First-principles data

Cu substituting for Co at the coincidence interface of Si-terminated CoSi2(111) with N-terminated WC-type TaN(0001), solute at an Co site, 1.1 Å from the interface plane, 0.86 nm² of interface per solute atom, matching 7:12 surface unit cells, rotated 10.9°, TaN at -2.2% and -2.2% strain by r²SCAN (remark: not checked against measurements; an idealized interface, with no sites tried inside the TaN; a lower structure may exist; the clean interface may be only metastable) => E_seg vs. substitutional solute in bulk CoSi2 (E_seg < 0: segregation favored) -0.20 eV